Calculated properties

Within PBE0-D3(BJ)//ωB97X-D3(BJ), the gas-phase dissociative electron attachment e⁻ + GaCl2(NMe3) → GaCl(NMe3)⁻ + Cl (remark: not checked against measurements) is found to have a thermodynamic energy threshold E_thr at 0 K of 2.70 eV. Within ωB97M-V//ωB97X-D3(BJ), the gas-phase dissociative electron attachment e⁻ + TaF4(SMe) → TaF3(SMe)⁻ + F (remark: not checked against measurements) is found to have a thermodynamic energy threshold E_thr at 0 K of 4.32 eV. Within B2GP-PLYP-D3(BJ)//ωB97X-D3(BJ), the gas-phase dissociative ionization e⁻ + ZnCl2 → ZnCl⁺ + Cl + 2 e⁻ (remark: not checked against measurements) is found to have a thermodynamic energy threshold E_thr at 0 K of 13.23 eV. Within ωB97M-V//ωB97X-D3(BJ), the fragmentation of gaseous Ta(NH2) into Ta⁻ and NH2 upon electron attachment (remark: not checked against measurements; an atom's spin-orbit lowering may be too small) is found to have a thermodynamic energy threshold E_thr at 0 K of 4.08 eV. Within PBE0-D3(BJ)//ωB97X-D3(BJ), Cl-atom loss on electron ionization of gaseous GeH2Cl2 (products: GeH2Cl⁺ + Cl + 2 e⁻) (remark: not checked against measurements) is found to have a thermodynamic energy threshold E_thr at 0 K of 12.05 eV. the gas-phase dissociative electron attachment e⁻ + ZnMe(nPr) → ZnMe⁻ + nPr was studied in B2GP-PLYP-D3(BJ)//ωB97X-D3(BJ) (remark: not checked against measurements), where its thermodynamic energy threshold E_thr at 0 K equals 2.09 eV. the gas-phase dissociative electron attachment e⁻ + GaCl2(SMe) → GaCl2⁻ + SMe was studied in r2SCAN-D4//ωB97X-D3(BJ) (remark: not checked against measurements), where its thermodynamic energy threshold E_thr at 0 K equals 0.22 eV. Within B2GP-PLYP-D3(BJ)//ωB97X-D3(BJ), the dissociative attachment of a free electron to SiO(OH) (gas phase, products Si(OH)⁻ and O) (remark: not checked against measurements) is found to have a thermodynamic energy threshold E_thr at 0 K of 5.35 eV. the gas-phase dissociative electron attachment e⁻ + HfCp(NH2) → HfCp + NH2⁻ was studied in B2GP-PLYP-D3(BJ)//ωB97X-D3(BJ) (remark: not checked against measurements; spin-contaminated), where its thermodynamic energy threshold E_thr at 0 K equals 3.88 eV. Within r2SCAN-D4//ωB97X-D3(BJ), the gas-phase ion-pair formation e⁻ + TaF5(PMe3) → TaF5⁻ + PMe3⁺ + e⁻ (remark: not checked against measurements) is found to have a thermodynamic energy threshold E_thr at 0 K of 7.74 eV. Within r2SCAN-D4//ωB97X-D3(BJ), Br-atom loss on electron ionization of gaseous WCl2Br2 (products: WCl2Br⁺ + Br + 2 e⁻) (remark: not checked against measurements; a ground state's spin is unsure) is found to have a thermodynamic energy threshold E_thr at 0 K of 11.42 eV. the gas-phase dissociative ionization e⁻ + BMe2(NEtMe) → BMe(NEtMe)⁺ + CH3 + 2 e⁻ was studied in r2SCAN-D4//ωB97X-D3(BJ) (remark: not checked against measurements), where its thermodynamic energy threshold E_thr at 0 K equals 9.62 eV.